DFT results

Formula, Space group, System, Method, Remark, Result
NiSc2SiO6, R-3, -, PBEsol, doubtful, hole effective mass mh* harmonically averaged over directions 4.732 m₀
Ba3Zr2PbO9, P-3m1, -, B1WC, -, theoretical band gap 4.44 eV
Sc3Pt2Zn intermetallic, P4/mmm, -, optB88-vdW, -, enthalpy of formation -1.03 eV atom⁻¹
TiNiCuIn intermetallic, F-43m, -, LDA, -, D(E) averaged from about 0.2 eV below to about 0.2 eV above EF 0.488 states/eV per atom; average electron speed at the Fermi level 3.260 10⁵ m/s
MgAgZn2Se4, I-42m, -, PET-OMAD-S (machine-learned potential), -, elastic stiffness constant C44 20.97 GPa; Poisson's ratio (Hill) 0.387; vL (polycrystal) 3.857 km/s; aggregate shear-wave velocity VS 1.656 km/s; elastic Debye temperature θD 193.4 K
ordered Cd0.4Zn0.6S0.6Te0.4, R3m, -, Stillinger-Weber (force field), without LO-TO splitting, maximum zone-center phonon frequency (no LO-TO splitting) 436 1/cm
Zn2Cd3SSe4, Imm2, -0.75% biaxial strain in the (001) plane, PET-OMAD-S+D3(BJ) (machine-learned potential), -, strain energy 0.441 meV/atom; avg. in-plane stress (+ = tension) -0.396 GPa
Hf2ZrSe4S2, Cm, -, PET-MAD-S 1.6 (machine-learned potential), -, enthalpy of formation -1.57 eV atom⁻¹
titanium monofluoride, R-3m, "+2% biaxial strain in the (0001) plane, other dimensions held", r²SCAN+D3(BJ), -, strain energy 8.764 meV/atom; avg. in-plane stress (+ = tension) 5.383 GPa
calcium gallium oxide (Ca3GaO), Pm-3m, +0.8% biaxial strain in the (001) plane, r²SCAN, -, D(E) averaged from about 0.2 eV below to about 0.2 eV above EF 0.651 states/eV per atom
titanium tantalum carbide (Ti3TaC), Pm-3m, -, LDA+U, -, D(E) averaged from about 0.2 eV below to about 0.2 eV above EF 0.909 states/eV per atom
Sc2NiAl intermetallic, P4/mmm, -, PET-OMat-S (machine-learned potential), -, K0 88 GPa
MoCd4 intermetallic, Im-3m, -, PBEsol, -, volume 25.8 Å³ per atom
1T-hafnium diselenide, -, -0.8% uniaxial strain along [1-100], vdW-DF3-opt1, -, volume 24.4 Å³ per atom
LiLa2TaS4O2, P1, -, r²SCAN+D3(BJ)-ATM, doubtful: it includes the strain energy of another functional's geometry, enthalpy of formation -2.47 eV atom⁻¹
Sr6Bi3IBr2, C2/m, -, HSE06, -, "theoretical direct gap Eg,dir 1.296 eV"
AuCd-type MoPt, -, -, PET-OMAD-S (machine-learned potential), without LO-TO splitting, maximum zone-center phonon frequency (no LO-TO splitting) 220 1/cm
yttrium silver telluride (YAgTe2), C2/m, -, PBEsol, doubtful: it relaxed to a cell whose proportions differ from the given one's by over 8%, hole effective mass mh* harmonically averaged over directions 0.193 m₀; Voigt–Reuss–Hill shear modulus 22.94 GPa; E_VRH 60.81 GPa; Poisson's ratio (Hill) 0.326; vL (polycrystal) 3.591 km/s
lanthanum cobalt iridium germanide (LaCoIrGe2), I-4m2, -, vdW-DF2, -, softest optical mode frequency at q = 0 (negative if unstable) 79.16 1/cm
Zr2VC2N, I4/mmm, -, HSE06, -, D(E) averaged from about 0.2 eV below to about 0.2 eV above EF 0.227 states/eV per atom; near-EF spin polarization 24.86 %; highest spin magnetic moment among all atomic sites 1.117 Bohr magnetons
Sr2SnPbSi, Pm, -1.2% biaxial strain in the (010) plane, r²SCAN, -, softest optical mode frequency at q = 0 (negative if unstable) 52.40 1/cm
SrCd5 intermetallic, P6/mmm, -, HSE06, -, D(E) averaged from about 0.2 eV below to about 0.2 eV above EF 0.398 states/eV per atom
titanium vanadium molybdenum telluride (TiVMoTe6), Cm, -, rVV10, -, K0 36 GPa
Bi4Sb2S3, P-3m1, +2.25% biaxial strain in the (0001) plane, LDA, -, theoretical band gap 0.30 eV